Calculated properties

orthorhombic SrCaCu4O6 (Pmm2) by DFT (LDA) (remark: doubtful: it includes the strain energy of another functional's geometry) -> energy of mixing ΔE_mix (reference states: SrCu2O3 and CaCu2O3, both in space group Pmmn) 2.282 meV per atom